Calculated properties

wadsleyite (Mg2SiO4) (Imma) was studied in r2SCAN, where its main component V_zz of the EFG tensor at Si equals 3.10 ×10²¹ V/m² and its Si quadrupolar asymmetry parameter η_Q equals 0.21.
Within r2SCAN, hexagonal B4MnTa (P6/mmm) is found to have a main component V_zz of the EFG tensor at Ta of 10.9 ×10²¹ V/m², a Ta quadrupolar asymmetry parameter η_Q of 0.00, an absolute value of eQV_zz/h at the tantalum nucleus of 832 MHz, a frequency of the uppermost Ta NQR line of 178 MHz, a main component V_zz of the EFG tensor at Mn of 2.02 ×10²¹ V/m² and a Mn quadrupolar asymmetry parameter η_Q of 0.00.
Within r2SCAN, trigonal AcGeO6Sb (P-31c) is found to have a main component V_zz of the EFG tensor at Sb of 3.20 ×10²¹ V/m², a Sb quadrupolar asymmetry parameter η_Q of 0.00, an absolute value of eQV_zz/h at the antimony nucleus of 42.1 MHz, a frequency of the uppermost Sb NQR line of 12.6 MHz, a main component V_zz of the EFG tensor at O of -7.36 ×10²¹ V/m² and an O quadrupolar asymmetry parameter η_Q of 0.93.
monoclinic F8GeZn2 (C2/m) was studied in r2SCAN, where its main component V_zz of the EFG tensor at Zn equals -3.74 ×10²¹ V/m², its Zn quadrupolar asymmetry parameter η_Q equals 0.32, its absolute value of eQV_zz/h at the zinc nucleus equals 11.0 MHz, its frequency of the uppermost Zn NQR line equals 3.25 MHz, its main component V_zz of the EFG tensor at Ge equals 2.64 ×10²¹ V/m² and its Ge quadrupolar asymmetry parameter η_Q equals 0.14.
Within r2SCAN, hexagonal LaPd2Pt3 (P6/mmm) is found to have a main component V_zz of the EFG tensor at La of 9.34 ×10²¹ V/m², a La quadrupolar asymmetry parameter η_Q of 0.00, an absolute value of eQV_zz/h at the lanthanum nucleus of 46.5 MHz, a frequency of the uppermost La NQR line of 9.97 MHz, a main component V_zz of the EFG tensor at Pd of -7.39 ×10²¹ V/m² and a Pd quadrupolar asymmetry parameter η_Q of 0.00.
triclinic C30H32N6NiO4P2S4 (P-1) was studied in r2SCAN+rVV10, where its main component V_zz of the EFG tensor at Ni equals 1.11 ×10²¹ V/m², its Ni quadrupolar asymmetry parameter η_Q equals 0.98, its absolute value of eQV_zz/h at the nickel nucleus equals 4.35 MHz, its frequency of the uppermost Ni NQR line equals 2.50 MHz, its main component V_zz of the EFG tensor at P equals 4.74 ×10²¹ V/m² and its P quadrupolar asymmetry parameter η_Q equals 0.51.
tetragonal I5MgRb3 (I4/mcm) was studied in r2SCAN+rVV10, where its main component V_zz of the EFG tensor at Mg equals -0.37 ×10²¹ V/m², its Mg quadrupolar asymmetry parameter η_Q equals 0.00, its absolute value of eQV_zz/h at the magnesium nucleus equals 1.76 MHz and its frequency of the uppermost Mg NQR line equals 0.527 MHz.
Within r2SCAN, orthorhombic Fe2Pd3Rh3 (Pmmm) is found to have a main component V_zz of the EFG tensor at Fe of 1.18 ×10²¹ V/m² and a Fe quadrupolar asymmetry parameter η_Q of 0.94.
Within r2SCAN, orthorhombic NiRh3 (Pmmm) is found to have a main component V_zz of the EFG tensor at Ni of -1.48 ×10²¹ V/m², a Ni quadrupolar asymmetry parameter η_Q of 0.58, an absolute value of eQV_zz/h at the nickel nucleus of 5.80 MHz and a frequency of the uppermost Ni NQR line of 3.05 MHz.
orthorhombic Ag2Bi2Ca (Cmcm) was studied in r2SCAN+rVV10, where its main component V_zz of the EFG tensor at Ca equals 0.10 ×10²¹ V/m², its Ca quadrupolar asymmetry parameter η_Q equals 0.79, its absolute value of eQV_zz/h at the calcium nucleus equals 0.094 MHz and its frequency of the uppermost Ca NQR line equals 0.019 MHz.
orthorhombic CrLi4O4 (Cmcm) was studied in r2SCAN+U, where its main component V_zz of the EFG tensor at Cr equals 4.04 ×10²¹ V/m², its Cr quadrupolar asymmetry parameter η_Q equals 0.25, its absolute value of eQV_zz/h at the chromium nucleus equals 14.6 MHz and its frequency of the uppermost Cr NQR line equals 7.40 MHz.
Within r2SCAN+rVV10, Ba5AuP2O (Cmc21) is found to have a main component V_zz of the EFG tensor at O of -2.96 ×10²¹ V/m², an O quadrupolar asymmetry parameter η_Q of 0.16, an absolute value of eQV_zz/h at the oxygen nucleus of 1.84 MHz and a frequency of the uppermost O NQR line of 0.548 MHz.